Calculated properties

crystal, space group, case, method, cleavage energy [J m-2]
Cu2ZrS3 (copper zirconium sulfide), P2_1/m, "freestanding sheet, 1L nanosheet", rVV10, 0.38